DFT results

TiScP (P4/nmm), (1 0 1) surface plane, film thickness 13.1 Å
functional: DFT-PBEsol
workfunction: 3.05 eV

NiMoB2 (P2_1/m), (0 1 0) surface plane, film thickness 9.1 Å
functional: DFT-PBEsol
workfunction: 4.99 eV

Au2Y (I4/mmm), (0 0 1) surface plane, film thickness 8.9 Å
functional: DFT-PBEsol
workfunction: 4.79 eV

AlB2-type Ga2Ba, (11-20) surface plane, film thickness 4.4 Å
functional: DFT-r2SCAN
workfunction: 2.62 eV

Sc3Te2Se2 (C2/m), (1 1 0) surface plane, film thickness 11.1 Å
functional: DFT-HSE06
workfunction: 4.02 eV

Sc3As2S, (10-10) film, about 10 Å thick ({211} on the underlying cubic axes), with Bi for the outermost Sc
functional: DFT (LDA)
remark: doubtful
workfunction: 4.37 eV

CrAs2 (C2/m), (100) surface, 7.6 Å film
functional: DFT (LDA)
workfunction: 4.75 eV

Sn3Cu2Au (P-3m1), (10-10) surface plane, film thickness 10.9 Å
functional: HSE12s
workfunction: 4.44 eV

RhMnHf2, (110)-oriented film, slab thickness of about 9 Å
functional: DFT (LDA)
workfunction: 4.09 eV

Sc4AsTe4 (C2/m), (0 1 0) surface plane, film thickness 8.0 Å
functional: r²SCAN+SOC
workfunction: 4.01 eV

W3Nb4 (R-3m), (0001) surface plane, film thickness 13.0 Å
functional: DFT-HSE06
workfunction: 4.15 eV

W2Mo2Co (Cm), (010) surface, 4.7 Å film
functional: HISS
workfunction: 3.74 eV